DFT results

Task: estimate the harmonic transition-state theory on optB88-vdW//rev-vdW-DF2 result for the reaction AlH3(N(CH3)3)* → AlH2(N(CH3)3)* + H* on Al-terminated Al3Ti(110) precovered with 7.1 CH3 per nm² (1.4 nm² cell) (remark: the same calculation in rev-vdW-DF2 missed its lab check on clean surfaces' barriers; an adsorbed state may be short-lived; the layer has a lower arrangement that the search missed; the layer rearranges into a higher form than its reference, and a lower one may exist; the search may have missed a lower arrangement of the layer; the layer is metastable; may be too fast, as any rise to the separated fragments isn't counted).
Answer: log10 of the forward rate constant in s⁻¹ (200 °C) 9.2, log10 of the forward rate constant in s⁻¹ (300 °C) 9.8 and log10 of the forward rate constant in s⁻¹ (400 °C) 10.3

Task: estimate the harmonic transition-state theory on optB88-vdW//rev-vdW-DF2 result for the reaction Si(CH3)3(N(C(CH3)(NCH3))(CH3))* → Me-amd* + Si(CH3)3* on Co(0001) (Me-amd: N,N'-dimethylacetamidinate) (remark: the same calculation in rev-vdW-DF2 missed its lab check on barriers).
Answer: log10 of the forward rate constant in s⁻¹ (200 °C) 2.3, log10 of the forward rate constant in s⁻¹ (300 °C) 4.1, log10 of the forward rate constant in s⁻¹ (400 °C) 5.3, log10 of the backward rate constant in s⁻¹ (300 °C, per site at unit coverages) -3.1 and log10 of the reaction probability per collision from the gas (300 °C) -4.8

Q: What does harmonic transition-state theory on RPBE//rev-vdW-DF2 give for CHOH* → HCO* + H* on the Al-terminated NiAl(100) surface?
A: The log10 of the forward rate constant in s⁻¹ (200 °C) is 9.3, the log10 of the forward rate constant in s⁻¹ (300 °C) is 10.0, the log10 of the forward rate constant in s⁻¹ (400 °C) is 10.4 and the log10 of the backward rate constant in s⁻¹ (300 °C, per site at unit coverages) is -3.3.

Q: What does harmonic transition-state theory on r2SCAN+rVV10//rev-vdW-DF2 give for the reaction cyclo[CH2CH2CH2CHCHCH]* → chd* + H* on Mo/Si-terminated tetragonal MoSi2(110) (chd: 1,3-cyclohexadiene) (remark: the same calculation in rev-vdW-DF2 missed its lab check on barriers)?
A: The log10 of the forward rate constant in s⁻¹ (200 °C) is 9.1, the log10 of the forward rate constant in s⁻¹ (300 °C) is 9.7, the log10 of the forward rate constant in s⁻¹ (400 °C) is 10.2 and the log10 of the backward rate constant in s⁻¹ (300 °C, per site at unit coverages) is 8.0.

Task: estimate the harmonic transition-state theory on rev-vdW-DF2 result for the surface reaction cyclo[CH2CH2CH2CH2CH2](ads) → cyclo[CH2CH2CH2CH2CH](ads) + H(ads) on RuAl(110) with mixed Al/Ru termination (remark: this method missed its lab check on barriers).
Answer: log10 of the forward rate constant in s⁻¹ (200 °C) 6.6, log10 of the forward rate constant in s⁻¹ (300 °C) 7.6, log10 of the forward rate constant in s⁻¹ (400 °C) 8.4, log10 of the backward rate constant in s⁻¹ (300 °C, per site at unit coverages) 5.6 and log10 of the reaction probability per collision from the gas (300 °C) -2.5

Q: What does harmonic transition-state theory on r2SCAN+rVV10//rev-vdW-DF2 give for CH3CH(CH3)OH* → CH3C(CH3)OH* + H* on acac-precovered Ir(111) (3.1 acac/nm²) (1.61 nm² cell, acac: acetylacetonate) (remark: the same calculation in rev-vdW-DF2 missed its lab check on clean surfaces' barriers; the layer has a lower arrangement that the search missed; the layer rearranges into a higher form than its reference, and a lower one may exist; the search may have missed a lower arrangement of the layer; a lower path, on which other bonds change too, may exist; the barrier may be too low, as DFT didn't follow the whole path; may be too fast, as any rise to the separated fragments isn't counted)?
A: The log10 of the forward rate constant in s⁻¹ (200 °C) is -6.9, the log10 of the forward rate constant in s⁻¹ (300 °C) is -3.4, the log10 of the forward rate constant in s⁻¹ (400 °C) is -1.0 and the log10 of the reaction probability per collision from the gas (300 °C, if the layer doesn't block it) is -15.0.

Q: What does harmonic transition-state theory on rev-vdW-DF2 give for the reaction H2O2* + Cl* → OOH* + HCl* on Mo(110) precovered with 8.9 Cl per nm² (1.12 nm² cell) (remark: this method missed its lab check on clean surfaces' barriers; an adsorbed state may be short-lived; only a state on top of the layer, and a chemisorbed one may have been missed; the saddle has no imaginary mode on a rigid slab; the layer rearranges into a higher form than its reference, and a lower one may exist; may be too fast, as any rise to the separated fragments isn't counted; a reactant or product has no intact minimum)?
A: The log10 of the forward rate constant in s⁻¹ (200 °C, per site at unit coverages) is 5.1, the log10 of the forward rate constant in s⁻¹ (300 °C, per site at unit coverages) is 6.1 and the log10 of the forward rate constant in s⁻¹ (400 °C, per site at unit coverages) is 6.7.

Task: estimate the harmonic transition-state theory on RPBE//rev-vdW-DF2 result for CH3OH* → CH3O* + H* on Ru(0001) precovered with 5.9 O/nm² (1.02 nm² cell).
Answer: log10 of the forward rate constant in s⁻¹ (200 °C) 3.0, log10 of the forward rate constant in s⁻¹ (300 °C) 4.8, log10 of the forward rate constant in s⁻¹ (400 °C) 6.0 and log10 of the backward rate constant in s⁻¹ (300 °C, per site at unit coverages) 7.2

Q: What does harmonic transition-state theory on optB88-vdW//rev-vdW-DF2 give for CH3NH* → CH2NH* + H* on the Al-terminated D0₂₃ ZrAl3(110) surface (remark: the same calculation in rev-vdW-DF2 missed its lab check on barriers)?
A: The log10 of the forward rate constant in s⁻¹ (200 °C) is -7.7, the log10 of the forward rate constant in s⁻¹ (300 °C) is -4.2, the log10 of the forward rate constant in s⁻¹ (400 °C) is -1.6 and the log10 of the backward rate constant in s⁻¹ (300 °C, per site at unit coverages) is 3.0.

Task: estimate the harmonic transition-state theory on RPBE//rev-vdW-DF2 result for CH3CHCH3* → CH3CCH3* + H* on θ-CuAl2(101) (Al/Cu-terminated).
Answer: log10 of the forward rate constant in s⁻¹ (200 °C) -1.2, log10 of the forward rate constant in s⁻¹ (300 °C) 1.2, log10 of the forward rate constant in s⁻¹ (400 °C) 2.9 and log10 of the backward rate constant in s⁻¹ (300 °C, per site at unit coverages) 7.3

Task: estimate the harmonic transition-state theory on optB88-vdW//rev-vdW-DF2 result for the reaction CH3C(CH2)CH2* → tmm* + H* on Al/Cu-terminated η2-CuAl(001) (axes b < c < a) (tmm: trimethylenemethane) (remark: the same calculation in rev-vdW-DF2 missed its lab check on barriers; the barrier may be too low, as DFT didn't follow the whole path).
Answer: log10 of the forward rate constant in s⁻¹ (200 °C) 4.6, log10 of the forward rate constant in s⁻¹ (300 °C) 6.0, log10 of the forward rate constant in s⁻¹ (400 °C) 6.9 and log10 of the backward rate constant in s⁻¹ (300 °C, per site at unit coverages) 2.5

Q: What does harmonic transition-state theory on r2SCAN+rVV10//rev-vdW-DF2 give for the reaction cyclo[CCHCHCHCH]* → CHCHCHCHC* on Si/Ti-terminated C54-TiSi2(131) (axes a < b < c) (remark: the same calculation in rev-vdW-DF2 missed its lab check on barriers)?
A: The log10 of the forward rate constant in s⁻¹ (200 °C) is -4.2, the log10 of the forward rate constant in s⁻¹ (300 °C) is -1.1, the log10 of the forward rate constant in s⁻¹ (400 °C) is 1.1 and the log10 of the backward rate constant in s⁻¹ (300 °C) is 2.1.

Task: estimate the harmonic transition-state theory on rev-vdW-DF2 result for the reaction SiH4* + Cl* → SiH3* + HCl* on Si-terminated PtSi(011) (axes b < a < c) precovered with 6.3 Cl per nm² (1.58 nm² cell) (remark: this method missed its lab check on clean surfaces' barriers; the layer rearranges into a higher form than its reference, and a lower one may exist; only an estimate, as no saddle converged).
Answer: log10 of the forward rate constant in s⁻¹ (200 °C, per site at unit coverages) 3.9, log10 of the forward rate constant in s⁻¹ (300 °C, per site at unit coverages) 5.1 and log10 of the forward rate constant in s⁻¹ (400 °C, per site at unit coverages) 5.9

Task: estimate the harmonic transition-state theory on RPBE//rev-vdW-DF2 result for the reaction Rh(acac)2* + O* → Rh(acac)* + CH3C(O)2CHC(CH3)O* on Rh(100) (acac: acetylacetonate) (remark: the barrier may be too low, as DFT didn't follow the whole path; DFT didn't follow the whole path).
Answer: log10 of the forward rate constant in s⁻¹ (200 °C, per site at unit coverages) 2.1, log10 of the forward rate constant in s⁻¹ (300 °C, per site at unit coverages) 4.2, log10 of the forward rate constant in s⁻¹ (400 °C, per site at unit coverages) 5.8 and log10 of the backward rate constant in s⁻¹ (300 °C, per site at unit coverages) 6.4

Q: What does harmonic transition-state theory on RPBE//rev-vdW-DF2 give for the reaction SiH3CH3* → SiH2CH3* + H* on Si-terminated CoSi2(111) precovered with 5.4 CH3 per nm² (1.12 nm² cell) (remark: the surface itself rearranges; DFT didn't follow the whole path; the reactant is unbound in this method, so this means little)?
A: The log10 of the forward rate constant in s⁻¹ (200 °C) is 3.9, the log10 of the forward rate constant in s⁻¹ (300 °C) is 5.3 and the log10 of the forward rate constant in s⁻¹ (400 °C) is 6.2.

Q: What does harmonic transition-state theory on RPBE//rev-vdW-DF2 give for the MoF5* → MoF4* + F* elementary reaction on Si-terminated Mo3Si ((110) facet) with an F precoverage of 14.8 per nm² (1.35 nm² cell) (remark: the surface itself rearranges; an adsorbed state may be short-lived; the layer has a lower arrangement that the search missed; the layer rearranges into a higher form than its reference, and a lower one may exist; may include a further rebuilding of the surface; only an estimate, as no saddle converged; may be too fast, as any rise to the separated fragments isn't counted; the reactant is unbound in this method, so this means little)?
A: The log10 of the forward rate constant in s⁻¹ (200 °C) is -15.0, the log10 of the forward rate constant in s⁻¹ (300 °C) is -10.3 and the log10 of the forward rate constant in s⁻¹ (400 °C) is -7.0.